Computed values

Calculations on the V$_{Ti}^{×}$ defect in tetragonal Ti$_{2}$ZnAl (P4/mmm) (32 atoms per supercell) with GGA-PBEsol yield a density of states within about 0.4 eV of the Fermi energy of 0.927 states/eV per atom. With GGA-PBEsol, we obtain for the O$_{N}$ defect in rhombohedral Cr$_{3}$PtN (R$\bar{3}$m) (1/7 substitution) (remark: doubtful) a density of states within about 0.4 eV of the Fermi energy of 1.192 states/eV per atom, a spin polarization near the Fermi level of 1.78 % and a maximum local spin moment of 0.703 Bohr magnetons. Calculations on rhombohedral Ta$_{5}$Ti$_{3}$C$_{8}$ (R3m) with BLYP yield a density of states within about 0.4 eV of the Fermi energy of 0.301 states/eV per atom. Calculations on a neutral Mo vacancy (site 2 of 3) in Hf2Ta3Mo3C8 (P1) (32-atom cell) with HSEsol yield a density of states within about 0.4 eV of the Fermi energy of 0.223 states/eV per atom. Calculations on the Co$_{Ni}^{×}$ defect (site 3 of 3) in tetragonal RuCo$_{2}$Ni$_{3}$Al$_{6}$ (I4mm) (24 atoms per supercell) with r²SCAN yield a density of states within about 0.4 eV of the Fermi energy of 0.292 states/eV per atom, a spin polarization near the Fermi level of 23.49 %, a total spin magnetic moment of the cell of 4.416 Bohr magnetons and a maximum local spin moment of 1.072 Bohr magnetons. With r²SCAN, we obtain for the Ru$_{Zr}^{×}$ defect (11-fold site) in monoclinic ZrRuSi (Cc) (36 atoms per supercell) (remark: doubtful: the average over energy may be far from the value at the Fermi level itself, and can even change the other way) a density of states within about 0.4 eV of the Fermi energy of 0.410 states/eV per atom. With OFR2, we obtain for the V$_{Fe}^{×}$ defect (site 2 of 2) in hexagonal Fe$_{6}$GaGe (P$\bar{6}$m2) (24 atoms per supercell) a density of states within about 0.4 eV of the Fermi energy of 0.680 states/eV per atom, a spin polarization near the Fermi level of -22.20 %, a total spin magnetic moment of the cell of 37.13 Bohr magnetons and a maximum local spin moment of 2.298 Bohr magnetons. With r²SCAN, we obtain for the Cd$_{Sb}$ defect in tetragonal Zr$_{10}$AlSnSb$_{4}$ (I422) (12.5% Cd doping) a density of states within about 0.4 eV of the Fermi energy of 0.702 states/eV per atom. Calculations on the V$_{Cu}^{×}$ defect (14-fold site) in orthorhombic Cu$_{3}$ZnAl$_{2}$ (Imma) (24 atoms per supercell) with r²SCAN+D3(BJ) yield a density of states within about 0.4 eV of the Fermi energy of 0.180 states/eV per atom. Calculations on the P$_{Te}$ defect (4-fold site) in orthorhombic PdTe$_{4}$ (Pmna) (1/32 substitution) with r²SCAN+SOC yield a density of states within about 0.4 eV of the Fermi energy of 0.480 states/eV per atom. With SOGGA11, we obtain for SrPdIn4 (Cmcm) a density of states within about 0.4 eV of the Fermi energy of 0.413 states/eV per atom. With BLYP, we obtain for tetragonal Sc$_{4}$ZrCu (P4/mmm) a density of states within about 0.4 eV of the Fermi energy of 1.400 states/eV per atom. With GGA-PBEsol, we obtain for Ge substituting for C in Sc2C (P-3m1) (25% Ge) a density of states within about 0.4 eV of the Fermi energy of 0.938 states/eV per atom. Calculations on the Cu$_{Ni}^{×}$ defect in rhombohedral LaNiCu$_{2}$ (R3m) (32 atoms per supercell) with r²SCAN yield a density of states within about 0.4 eV of the Fermi energy of 0.555 states/eV per atom. With r²SCAN, we obtain for the Ca$_{Mg}$ defect in hexagonal Mg$_{2}$Ga (P6$_{3}$/mmc) (1/36 substitution) a density of states within about 0.4 eV of the Fermi energy of 0.363 states/eV per atom. Calculations on FeCoNi3 (P3m1) with r²SCAN yield a density of states within about 0.4 eV of the Fermi energy of 0.929 states/eV per atom, a spin polarization near the Fermi level of -71.04 % and a maximum local spin moment of 2.772 Bohr magnetons. With r²SCAN, we obtain for the Ru$_{Ge}$ defect in A15 V$_{3}$Ge (1/8 substitution) a density of states within about 0.4 eV of the Fermi energy of 1.046 states/eV per atom. With HISS, we obtain for triclinic Mg$_{4}$Pd$_{5}$Au$_{4}$ (P$\bar{1}$) a density of states within about 0.4 eV of the Fermi energy of 0.264 states/eV per atom. Calculations on the Nb$_{Zr}$ defect in tetragonal ZrNi$_{2}$Si$_{2}$ (I4/mmm) (1/5 substitution) with GGA-PBEsol yield a density of states within about 0.4 eV of the Fermi energy of 0.612 states/eV per atom. With HSE, we obtain for Ag substituting for Cu in Ca3Cu2Al7 (C2/m) (1 in 6) a density of states within about 0.4 eV of the Fermi energy of 0.319 states/eV per atom. Calculations on tetragonal La$_{2}$Ir$_{3}$PtSn$_{4}$ (P$\bar{4}$m2) with r²SCAN+D3(BJ)+SOC yield a density of states within about 0.4 eV of the Fermi energy of 0.610 states/eV per atom. With rVV10, we obtain for the V$_{S}^{×}$ defect (site 8 of 9) in trigonal Hf$_{4}$ZrS$_{9}$Te (P3m1) (45 atoms per supercell) a density of states within about 0.4 eV of the Fermi energy of 0.322 states/eV per atom. Calculations on Ni substituting for Co (site 1 of 3) in UCo3 (C2/m) (1 in 27) with rVV10 yield a density of states within about 0.4 eV of the Fermi energy of 1.642 states/eV per atom. With WC, we obtain for kotulskite (PdTe) (P63/mmc) a density of states within about 0.4 eV of the Fermi energy of 0.503 states/eV per atom.